{"compound": "C14H14N4O6", "space_group": "P-1", "system": "under an applied pressure of 3 GPa", "method": "TASK", "theoretical band gap [eV]": 2.45}
{"compound": "CoFe3PdNi3", "space_group": "Imm2", "method": "OFR2", "theoretical band gap [eV]": 0.00}
{"compound": "PbZnSTe", "space_group": "R3m", "system": "under an applied pressure of 0.5 GPa", "method": "r2SCAN meta-GGA", "remark": "doubtful: the gap is so narrow that the bands may be crossed or inverted", "theoretical band gap [eV]": 0.09}
{"compound": "PbMg4Se2Te3", "space_group": "I-4m2", "method": "HSE06 hybrid DFT", "theoretical band gap [eV]": 1.94}
{"compound": "MgCoAu2B", "space_group": "P4/mmm", "method": "GGA-PBEsol", "theoretical band gap [eV]": 0.00}
{"compound": "CsCuGeF6", "space_group": "P312", "method": "MN15-L", "remark": "doubtful: the gap is so narrow that the bands may be crossed or inverted", "theoretical band gap [eV]": 0.02}
{"compound": "C28H20N2O2S2", "space_group": "P2_1/c", "system": "under an applied pressure of 2 GPa", "method": "HSE06+D3(BJ)", "theoretical band gap [eV]": 1.67}
{"compound": "CaCoF5", "space_group": "C2/m", "method": "GGA-PBEsol", "theoretical band gap [eV]": 0.15}